Simulation summary

With HSEsol, we obtain for the (10-10) surface of Ta2Fe3Ga [P63/mmc] (12.5 Å film) a calculated energy gap of 0.0 eV.

Calculations on a (100)-oriented AuPt surface [Cmmm] (slab thickness = 6.9 Å) with HSE06 yield a WF of 4.8 eV.

With PBEsol, we obtain for a neutral Ni-on-Co antisite (next to 9 Co and 3 Ni) in Co4PdNi3 [C2/m] (32-atom cell, from the pure elements) a defect formation enthalpy ΔH_f of 0.0 eV.

Calculations on CaLa4MgS4Se2 [Pm] with PET-OMat-S (machine-learned potential) yield a mean atomic volume of 25 Å^3/atom.